Q: What does r2SCAN on HSE06 geometries give for Se_{C} in 4H-SiC (4H polytype, charge +1, spin 1/2, on the hexagonal site of C, about Cs symmetry, nucleus: Si with 4 C at 1.87 to 1.90 Å, 3.14 Å from the atom with the most spin, mean of 2 alike) (remark: rough, as it's sensitive to the k-mesh; the isotropic part lacks core polarization)?
A: The A_iso(²⁹Si) is -20.5 MHz and the ²⁹Si dipolar hyperfine coupling T (A∥ = a_iso + 2T) is -1.41 MHz.